Calculated properties

## amorphous In-Ga-Zn-O (In:Ga:Zn = 1:1:2), O atom (of a hydroxyl; neighbours Zn at 2.03 Å (which has 5 O), Zn at 2.07 Å (4 O), In at 2.48 Å (6 O); H at 0.970 Å; 0.97 Å from the defect) at interstitial H (charge -1; as a hydroxyl; nearest metals Zn at 2.4 Å, Zn at 2.5 Å, Zn at 2.6 Å, In at 2.8 Å and Zn at 3.1 Å)
r2SCAN ΔSCF results
remark: a learned potential made the glass; it may ionize in a larger cell; metals trap two of the electrons, and in HSE06 such forms are almost never as stable as charge +1; without the cell's charged background, about 0.2 eV higher per unit of positive charge
O 1s XPS binding energy shift vs. the mean over O atoms in the defect-free film: 1.11 eV

## amorphous SiO2 with 4.1 OH per nm², reaction O-H* + Hf(NEtMe)4 → O-Hf(NEtMe)3* + HNEtMe (Hf(NEtMe)4 = tetrakis(ethylmethylamido)hafnium) at a full inhibitor layer of trimethoxy(propyl)silane (bound by Si(nPr)(OMe)3 + H* → SiC5H13O2* + CH4O; 2.8 per nm²), less one molecule per cell,, 1.45 nm² cell, gas at 10 Pa
transition-state theory on ωB97M-V//r2SCAN+rVV10 results
remark: not checked against measurements; one patch of a glass that a learned potential made; the slab has a lower form; with estimated vibrations
activation energy from the local Arrhenius slope for gaseous product desorption at 250 °C: 0.81 eV
log10 of the desorption rate constant of the gaseous product in s⁻¹ at 250 °C: 10.2

## O-site N dopant in amorphous InGaZnO (In/Ga/Zn = 1/2/1), on a threefold O site with Zn (1.87, 1.91 Å) and In (1.99 Å) neighbors in the defect-free host, Fermi energy at the conduction band edge, with respect to ½N2 and ½O2
DD-PBE0 results
remark: a learned potential made the glass; not checked against measurements, and a related check on crystals missed; one site in one model
ΔEf (charge -1): 3.10 eV

## the reaction Al(CH3CH(CH2)CH3)2* + RhCl(CO)2* → Al(CH3CH(CH2)CH3)2Cl* + Rh(CO)2* on Al/Rh-terminated RhAl(110)
harmonic transition-state theory on optB88-vdW//rev-vdW-DF2 results
remark: the same calculation in rev-vdW-DF2 missed its lab check on barriers
log₁₀(k1/s⁻¹), forward step, per site with θ = 1 for each adsorbed reactant, T = 200 °C: 8.2
log₁₀(k1/s⁻¹), forward step, per site with θ = 1 for each adsorbed reactant, T = 300 °C: 9.0
log₁₀(k1/s⁻¹), forward step, per site with θ = 1 for each adsorbed reactant, T = 400 °C: 9.5

## reaction Ru(C6H6)(chd)* → Ru(chd)* + C6H6* on Ru(0001) precovered with 5.0 O per nm², 1.59 nm² cell, chd: 1,3-cyclohexadiene
rev-vdW-DF2 results
remark: this method missed its lab check on clean surfaces' barriers; any barrier to entering the layer is left out; DFT didn't follow the whole path; the saddle is mainly another motion than the bond's breaking
saddle-point energy with respect to the gaseous reactant: -0.37 eV

## a-Al2O3/a-SiO2 stack, Al atom (bonded to 1 H at 1.68 Å and 4 O at 1.79 to 1.96 Å; bonded to the added H; 1.6 Å into the amorphous Al2O3 from the interface) at interstitial H (charge -1; 2.2 Å into the amorphous Al2O3 from the interface) in a stack
HSE06 ΔSCF results
remark: atoms' shifts narrowly missed their lab check; one small model of the interface; includes a wider rearrangement of the stack; the frozen core made Al's shifts 12% off in test molecules
ΔBE(Al 2p) vs. the interior mean of defect-free amorphous Al2O3: -0.18 eV

## Ti at the coincidence interface of Cu(001) with TiN(001), one solute atom per 0.83 nm², matched at 13:9 surface cells, rotated by 33.7°, TiN strained by 1.5% and 1.5%
r²SCAN results
remark: not checked against measurements; an idealized interface, with no sites tried inside the TiN
lowest segregation energy, referenced to a substitutional site in bulk Cu (negative values favour segregation): -1.18 eV

## gaseous IrF2(OH)⁻, doublet, anion of: difluoro(hydroxo)iridium
PBE0-D3(BJ)//ωB97X-D3(BJ) results
relative electronic energy of the quartet state (doublet = 0): 0.10 eV

## the reaction H2O* → OH* + H* on Mo(110) precovered with 10.7 F per nm², 1.12 nm² cell
r2SCAN+rVV10//rev-vdW-DF2 results
remark: not checked against measurements; the layer has a lower arrangement that the search missed
reaction energy at infinite separation of the adsorbed species: -1.04 eV

## isolated neutral Rb–Ba atom pair, most stable electronic state found within the spin-unrestricted approach
scalar-relativistic r2SCAN results
⟨S²⟩ at 0.8 Å: 0.76
⟨S²⟩ at 0.9 Å: 0.76
⟨S²⟩ at 1 Å: 0.76
⟨S²⟩ at 1.1 Å: 0.76
⟨S²⟩ at 1.2 Å: 0.76
⟨S²⟩ at 1.3 Å: 0.82

## rearranged OH-terminated amorphous InGaZnO4 with 5.2 OH/nm² replaced by Br, removal of one surface atom as ZnBr2(g), surface unit cell of 1.16 nm²
RPBE//r2SCAN+rVV10 results
remark: not checked against measurements; a rebuilt layer, which a real surface needn't reach; an upper bound; one patch of a glass that a learned potential made
minimum removal energy over the sites sampled, any ligands coming from the surface: 0.54 eV

## OH-terminated a-WO3 (4.1 OH/nm²) as a model for tungsten native oxide, 3-hexyne adsorbed, 1.46 nm² surface unit cell
ωB97M-V//r2SCAN+rVV10 results
remark: not checked against measurements; one patch of a glass that a learned potential made
energy of molecular adsorption, with negative values meaning bound: -0.90 eV

## amorphous In-Ga-Zn-O (In:Ga:Zn = 2:1:2), O atom (neighbours In at 2.08 Å (which has 5 O), Ga at 2.11 Å (5 O), In at 2.18 Å (5 O), In at 2.25 Å (6 O)), defect-free quenched configuration #3, spectral broadening 1 eV, measured ZnO peak used as the energy calibration standard
r2SCAN with a full core hole results
remark: such values missed their lab check; a learned potential made the glass
oxygen K-edge photoabsorption onset (defined by σ reaching 0.25 Mb): 531.48 eV
center of gravity of the O K-edge absorption from 528 to 548 eV: 538.18 eV
position of the 1st of 2 absorption peaks at the O K edge: 532.7 eV
energy of the 2nd of 2 maxima in the oxygen K-edge X-ray absorption spectrum: 539.8 eV

## isolated neutral Rb–In atom pair, most stable electronic state found within the spin-unrestricted approach
scalar-relativistic r2SCAN results
net number of unpaired electrons at 2.2 Å: 2
net number of unpaired electrons at 2.4 Å: 2
net number of unpaired electrons at 2.6 Å: 2
net number of unpaired electrons at 2.8 Å: 2
net number of unpaired electrons at 3 Å: 2

## single Ru adatom on a 1-ML pseudomorphic Mo overlayer on Ta(110)
RPBE results
remark: the same calculation in r2SCAN+rVV10 missed its lab check on metal adatoms; the added element's arrangement is assumed
adatom binding energy relative to the free atom (negative = bound): -5.604 eV

## aqueous conversion of [Hf(C6H4O2)(OH)3(H2O)]⁻ (octahedral, singlet, ligand bound by 2 phenolic O) to [Hf(C6H4O2)(OH)3(H2O)2]⁻ (pentagonal bipyramidal, singlet, ligand bound by 2 phenolic O), balanced by liquid water; ligand, in any protonation state: catecholate
ωB97M-V/SMD//B3LYP-D4 with 12 explicit outer waters and a learned potential's vibrations results
remark: not checked against measurements; unsure by about 10 kJ/mol
standard Gibbs free energy change at 25 °C: 5.0 kJ mol⁻¹